Computed values

When the (001) surface of ZrIr2 in I41/amd (12.3 Å film) is calculated with MGGAC, the work function is 4.7 eV.
We ran r²SCAN+rVV10 on TiZr₂Co₂Ge₄ in Cm, monoclinic and found that its calculated band gap is 0.0 eV.